## Y4Pd15Sn (P4/mmm)
DFT-r2SCAN results
heat of formation: -0.80 eV atom⁻¹

## Ti2Ni2Ga (Immm)
DFT-r2SCAN results
mean imaginary part of the interband dielectric function from 800 to 2500 nm: 38

## glaserite-type K3Na(SeO4)2 (P-3m1)
DFT-r2SCAN results
effective mass of conduction electrons within the a–b plane: 0.56 m0
electron effective mass me* along the c direction: 0.61 m0

## Ti4Nb2In (C2/m)
DFT-r2SCAN results
electron occupation of the 3d subshell per titanium atom: 2.9
occupied Ti 3d band centre relative to EF: -1.27 eV
electron occupation of the 4d subshell per niobium atom: 4.4
occupied Nb 4d band centre relative to EF: -1.62 eV
electron occupation of the 5s subshell per indium atom: 1.1
occupied In 5s band centre relative to EF: -6.34 eV

## MgIn2IrO6 (R3)
DFT-r2SCAN results
Vzz(Mg): 0.46 ×10²¹ V/m²
quadrupole asymmetry parameter for magnesium: 0.43
magnitude of the Mg quadrupole coupling constant: 2.21 MHz
highest pure quadrupole resonance frequency of magnesium: 0.640 MHz

## Zr6AlSn (P-6m2)
DFT-r2SCAN results
⟨q_Bader⟩(Zr): 0.46 e
⟨q_Bader⟩(Al): -1.09 e
⟨q_Bader⟩(Sn): -1.66 e

## Li2AgSn (Fm-3m)
DFT-r2SCAN results
wavelength of the reflectance dip: 570 nm
reflectance at the dip minimum: 46 %

## LaAg2Zn (Fm-3m)
DFT-r2SCAN results
400–700 nm absorption cross section per volume of a sphere in water in the small-particle limit: 29 μm²/μm³
700–1350 nm absorption cross section per volume of a sphere in water in the small-particle limit: 4.8 μm²/μm³